DFT results

| formula | space group | functional | result |
|---|---|---|---|
| rhombohedral Li$_{2}$PbIrO$_{6}$ | R3 | DFT-r2SCAN | d$_{NN}$(Ir–O) 1.90 Å; d$_{NN}$(Li–O) 1.92 Å; d$_{NN}$(Pb–O) 2.13 Å |
| trigonal ordered Hf$_{0.75}$Ti$_{0.25}$As | P3m1 | DFT-r2SCAN | d$_{NN}$(Ti–As) 2.54 Å; d$_{NN}$(Hf–As) 2.65 Å |
| orthorhombic MnSn$_{3}$Te$_{4}$ | Cmmm | r2SCAN+rVV10 | d$_{NN}$(Mn–Te) 2.96 Å; d$_{NN}$(Sn–Te) 3.10 Å |
| tetragonal Rh$_{4}$Pt$_{2}$In$_{2}$B | I4/mmm | DFT-r2SCAN | d$_{NN}$(Rh–B) 2.07 Å; d$_{NN}$(Pt–B) 2.08 Å; d$_{NN}$(Rh–In) 2.85 Å |
| orthorhombic Y$_{3}$Au$_{2}$Zn$_{9}$ | Immm | DFT-r2SCAN | nearest-neighbour spacing d(Zn–Zn) 2.45 Å; d$_{NN}$(Au–Zn) 2.62 Å; d$_{NN}$(Y–Zn) 3.03 Å |
| triclinic RbAg$_{2}$TiF$_{8}$ | P$\bar{1}$ | DFT-r2SCAN | d$_{NN}$(Ti–F) 1.87 Å; d$_{NN}$(Ag–F) 2.15 Å; d$_{NN}$(Rb–F) 2.82 Å |
| triclinic BiMn$_{2}$Cl$_{8}$ | P$\bar{1}$ | r2SCAN+U+rVV10 | d$_{NN}$(Mn–Cl) 2.34 Å; d$_{NN}$(Bi–Cl) 2.70 Å |
| monoclinic FeNi$_{4}$Pt$_{3}$ | C2/m | DFT-r2SCAN | d$_{NN}$(Fe–Ni) 2.52 Å; d$_{NN}$(Ni–Pt) 2.58 Å |
| PdTe2Se2 | C2/m | r2SCAN+rVV10 | d$_{NN}$(Te–Se) 2.48 Å; d$_{NN}$(Pd–Se) 2.53 Å |
| tetragonal Sc$_{2}$MoPt$_{9}$ | P4/mmm | DFT-r2SCAN | d$_{NN}$(Mo–Pt) 2.76 Å; nearest-neighbour spacing d(Pt–Pt) 2.76 Å; d$_{NN}$(Sc–Pt) 2.78 Å |
| monoclinic Rh$_{2}$PdSn$_{4}$ | C2/m | DFT-r2SCAN | d$_{NN}$(Rh–Sn) 2.63 Å; d$_{NN}$(Pd–Sn) 2.74 Å |
| orthorhombic Mg$_{2}$Ni$_{2}$Al | Immm | DFT-r2SCAN | d$_{NN}$(Ni–Al) 2.35 Å; d$_{NN}$(Mg–Ni) 2.69 Å |